formula & space group & case & theory & result \\
\hline
Mn4Co3Ni & P4/mmm & - & PBEsol+DMFT & largest lasting moment of a d shell in the paramagnet 3.367 μB; largest instantaneous moment of a d shell 3.562 μB \\
PbGe3Si14C2 & Pm, no. 6 & biaxially strained by +1% in the (100) plane & DFT (r2SCAN) & energy relative to the unstrained cell 2.513 meV/atom; mean in-plane stress, positive in tension 2.090 GPa \\
PdCo4Fe2 & R3m, no. 160 & - & DFT (PBEsol) & lattice constant a 2.551 Å; lattice constant c 42.43 Å; density 9.457 g/cm³; mean distance to the nearest neighbour 2.448 Å \\
NiGe & P63/mmc, no. 194 & - & MS2 & computed band gap 0.0 eV \\
Ag5Mg & C2/m, no. 12 & - & DFT (PBEsol) & formation energy -0.1 eV/atom \\
CdGeCl6 & R-3, no. 148 & - & DFT (PBEsol) & bulk modulus 30 GPa \\
KSrGeO3F & P-6m2 & - & DFT (PBEsol) & formation energy -2.2 eV/atom \\
GaZnV & P63/mmc, no. 194 & under an applied pressure of 3 GPa & PBEsol+DMFT & largest lasting moment of a d shell in the paramagnet 1.257 μB; largest instantaneous moment of a d shell 2.287 μB; mass enhancement of the quasiparticles 2.454 \\